DFT results

Calculations on Ba2PbSnSe3S (Pm) (+2% uniaxial strain along [001]) with PBEsol yield a lowest optical phonon frequency at Γ (imaginary shown as negative) of 35.67 cm-1.

Calculations on delafossite AgAlO2 (R-3m) with G0W0+BSE yield a binding energy of the lowest zero-momentum exciton of 0.418 eV and a BSE refractive index at 589 nm of 2.336.

With PBEsol, we obtain for AlSH (P-6m2) an enthalpy of formation of -0.24 eV atom⁻¹.

With PBEsol, we obtain for gallium monoxide (#44) ([010] axis strained uniaxially by -0.5%) a low-frequency dielectric constant of 8.3.

With LDA, we obtain for magnesium cyanamide (#122) (remark: doubtful: it includes the strain energy of another functional's geometry) a relative energy vs. the P63/mmc polymorph of 114.4 meV/atom.

Calculations on PtNiCu2 (#139) with r²SCAN yield a ρ × λ parallel to the c axis of 9.939 10⁻¹⁶ Ω m² and a relative energy vs. the P4/mmm polymorph of 5.10 meV/atom.

With MS1, we obtain for Sr4As2HBr (#166) a V/N of 31.2 Å3/atom.

Calculations on CrAu2Pd (P4/mmm) with HSE12 yield a V/N of 16.4 Å3/atom.

With PBEsol, we obtain for CsMg3ZnPAs2 (#25) a directionally averaged hole effective mass (harmonic mean) of 0.404 m_e.

Calculations on La3As2Se (#71) with HSE06 yield an incompressibility of 72 GPa.

With PET-OMAD-S (machine-learned potential), we obtain for VP (P-6m2) a stiffness matrix element C44 of 206.4 GPa, a Γ-point frequency of the computational cell's topmost phonon branch of 418.1 cm-1, a polycrystalline Poisson's ratio ν (Hill average) of 0.213, a polycrystalline longitudinal sound velocity of 8.117 km/s, a transverse wave speed cT in a polycrystalline solid of 4.902 km/s and a Debye characteristic temperature from elastic data of 688.6 K.

With PBEsol, we obtain for MgYCo4 (#216) a magnetization M of 0.77 μB per atom.

With r2SCAN+D3(BJ)-ATM, we obtain for CaZn3Te4 (Pm) a V/N of 31.7 Å3/atom.

With r2SCANh, we obtain for Ba2MgS2Br2 (#139) (under biaxial strain of -2% in the (100) plane) a theoretical Eg (direct) of 3.839 eV.

Calculations on ScIn2N3 (#164) (under biaxial strain of -0.75% in the (0001) plane) with TASK yield a theoretical Eg (direct) of 2.106 eV.

With LDA, we obtain for Ca2PCl (#166) a stiffness matrix element C13 of 26.50 GPa, a stiffness matrix element C33 of 61.66 GPa, a stiffness matrix element C44 of 27.13 GPa, a polycrystalline Poisson's ratio ν (Hill average) of 0.242, a polycrystalline longitudinal sound velocity of 5.555 km/s and a transverse wave speed cT in a polycrystalline solid of 3.239 km/s.